| Crystal | Symmetry | System | observed | Functional | Remark | Result |
|---|---|---|---|---|---|---|
| LaF₂I | R3̄m | ε_biax = -3% in the (0001) plane | - | rev-vdW-DF2 | - | E(ε) − E(0) 22.00 meV/atom; average in-plane stress (tensile positive) -5.618 GPa |
| Sc₂RuAu | Fm3̄m | - | - | GGA-PBEsol | - | density of electronic states g(E) within roughly 0.4 eV on either side of the Fermi level 0.558 states/eV per atom |
| CdTe | R3m | - | CdTe (cubic, F-43m): bulk modulus 42.4 GPa (298 K) | LDA | - | B0 45 GPa |
| Pd₆AuAg | P4/mmm | - | - | PET-MAD-S 1.6 (machine-learned potential) | - | cell volume per atom 15.6 A^3/atom |
| BeZn₅S₄Te₂ | R3 | - | - | GGA-PBEsol | - | strong-absorption edge at α = 10 × 10⁴ cm⁻¹ 3.031 eV; reflectance R at λ = 589 nm 25.73 %; n at 589 nm 3.057; Im(ñ) at 589 nm 0.072; n at 193 nm 1.995; Im(ñ) at 193 nm 2.437 |
| TiP₄ | Cmmm | - | - | HISS+SOC | - | theoretical band gap Eg 0.00 eV |
| Ta₅VCr₂ | I4/mmm | biaxially strained by +4.5% in the (110) plane, cell otherwise fixed | - | HSEsol | - | theoretical band gap Eg 0.00 eV |
| Y₂InGa | P4/mmm | - | - | GGA-PBEsol | - | density ρ 6.357 g/cc; average nearest-neighbor distance 3.105 angstrom; lattice constant a 3.482 angstrom; length of lattice vector c 7.808 angstrom; mean Y-site bond distance (CN = 14) 3.349 angstrom |
| In₃Ag₂Co₂Sb₃ | P3m1 | - | - | HSEsol+SOC | - | cell volume per atom 20.4 A^3/atom |
| Sr2Y2O5 | P4/mmm | - | - | GGA-PBEsol | - | electron effective mass 0.37 m_e |
| FeRh₄AuGa₂ | P4/mmm | fixed FeRh₄CuGa₂ cell | - | MGGAC | - | density of electronic states g(E) within roughly 0.2 eV on either side of the Fermi level 0.454 states/eV per atom; degree of spin polarisation around EF -58.29 %; largest local spin magnetic moment μ_spin 3.410 μ_B |
| paraelectric LiNbO₃ | R3̄c | - | - | mBEEF | - | electron effective mass 0.64 m_e |
| SrCaCu₄O₄ | I4̄m2 | sheared by +4.5% between the [100] and [001] axes | - | HSE | doubtful: the cells may differ in a second way, such as a distortion that only some of them made, so their differences needn't come from the stated change | theoretical smallest direct gap 2.994 eV; hole effective mass (harmonic mean over directions) 3.493 m_e; E(ε) − E(0) 1.812 meV/atom; shear stress 1.354 GPa |
| LuScTa₂O₈ | P2 | - | - | r²SCAN | - | cell volume per atom 12.1 A^3/atom |
| Sr₄Bi₂S | I4/mmm | - | - | r²SCAN | - | hole effective mass (harmonic mean over directions) 0.244 m_e; modulus of rigidity (Hill average) 20.55 GPa; Young's modulus (Voigt–Reuss–Hill average) 51.26 GPa; Hill-averaged Poisson ratio 0.247; polycrystalline longitudinal sound velocity 3.500 km s⁻¹ |
| SnGe₈C | R3m | - | - | r²SCAN | doubtful: the k-mesh, or the interpolation on it, may be too coarse | density of electronic states g(E) within roughly 0.2 eV on either side of the Fermi level 0.076 states/eV per atom |